crystal  system  theory  remark  contact hyperfine coupling to the Zn-67 nucleus [MHz]  ⁶⁷Zn hyperfine tensor eigenvalue closest to zero [MHz]  zinc-67 principal hyperfine parameter A of intermediate magnitude [MHz]  zinc-67 principal hyperfine parameter A of largest magnitude [MHz]
low-density amorphous structure of InGaZnO₄ at 4.75 grams per cubic centimetre  Zn atom (neighbours O at 1.89, 1.95 and 2.23 Å; nearest metal Zn at 2.74 Å; 4.93 Å from the defect) at an O vacancy holding one H (charge 0; as H on metal; the missing O was bonded to 1 In and 3 Zn; nearest metals Zn at 1.8 Å, Zn at 1.9 Å, In at 2.1 Å, Zn at 2.3 Å and Zn at 3.4 Å)  HSE06 on r2SCAN geometries  not checked against measurements; a learned potential made the glass; the isotropic part lacks core polarization; this form is never the stable one in HSE06  189  177  183  206
amorphous ternary oxide containing gallium and zinc in a mole ratio of 1 to 5  Zn atom (neighbours O at 1.89, 1.96 and 2.09 Å; H at 1.69 Å; nearest metal Zn at 2.71 Å; 1.69 Å from the defect) at an O vacancy holding one H (charge 0; as H on metal; the missing O was bonded to 1 Ga and 2 Zn; nearest metals Ga at 1.8 Å, Zn at 1.9 Å, Zn at 1.9 Å, Zn at 3.2 Å and Zn at 3.3 Å)  HSE06 on r2SCAN geometries  not checked against measurements; a learned potential made the glass; it may ionize in a larger cell; the isotropic part lacks core polarization; this form is never the stable one in HSE06  7.9  4.8  7.1  11.7
amorphous Ga-Zn oxide (Ga:Zn = 2:1)  Zn atom (neighbours O at 1.87, 1.91, 2.03 and 2.05 Å; nearest metal Zn at 2.72 Å; 6.49 Å from the defect) at an O vacancy holding one H (charge 0; as H on metal; the missing O was bonded to 2 Ga and 1 Zn; nearest metals Ga at 1.8 Å, Ga at 1.9 Å, Zn at 3.3 Å, Ga at 3.3 Å and Ga at 3.3 Å)  HSE06 on r2SCAN geometries  not checked against measurements; a learned potential made the glass; the structure isn't a minimum in HSE06; it may ionize in a larger cell; the isotropic part lacks core polarization; this form is never the stable one in HSE06  13.7  13.0  13.3  14.8